Calculated properties

Q: What does RPBE ΔSCF on r2SCAN+rVV10 geometries give for a surface Ti atom (bonded to 3 O, and to 2 O of the adsorbate; 0.8 Å above the adsorbate-free surface's top heavy atom) beside reacted O3 (split into O (on Ti) and O2 (on Ti)) on TiN(111) with a mixed O/OH termination (O:OH = 2:1) filling all sites of the next N layer (θ = 1.08 nm⁻²) (remark: its lab check passed, but had no case like this; an idealized termination; its calibration, in a metal, may not carry over; other products may be lower)?
A: The Ti 2p3/2 core-level binding energy (CLBE, Fermi-level reference, aligned to one measured peak) is 455.95 eV.

Q: What does RPBE ΔSCF on r2SCAN+rVV10 geometries give for a surface Ti atom (bonded to H and 8 Si, and to Si of the adsorbate; level with the adsorbate-free surface's top heavy atom) beside reacted SiH2Cl2 (split into SiH2 (on Si and Ti) and 2 × Cl (on Ti)) on pristine (001) facet of C54-type TiSi2 (θ = 0.64 nm⁻²) (remark: its lab check passed, but had no case like this; the thin slab distorts; the surface is metastable, as it has a lower form; its calibration, in a metal, may not carry over; other products may be lower)?
A: The Ti 2p3/2 core-level binding energy (CLBE, Fermi-level reference, aligned to one measured peak) is 453.83 eV.